At the B2GP-PLYP-D3(BJ)//ωB97X-D3(BJ) level, the gas-phase dissociative electron attachment e⁻ + MgCp(NHtBu) → Mg(NHtBu) + Cp⁻ (remark: not checked against measurements) shows a thermochemical threshold energy at 0 K of 1.77 eV. According to r2SCAN meta-GGA, $\mathrm{Ir_{Ge}}$ in Ge-I (using measured cell parameters, net charge -1) (remark: the ground state's spin is unsure) has a Bader charge of Ge (mean over 3 atoms 2.3 Å from the defect's centre) of 0.24 e, a Bader charge of Ge (one atom 2.4 Å from the defect's centre) of 0.03 e, a Bader charge of Ge (mean over 9 atoms 3.9 Å from the defect's centre) of 0.00 e and a Bader charge of Ge (mean over 3 atoms 4.2 Å from the defect's centre) of -0.01 e.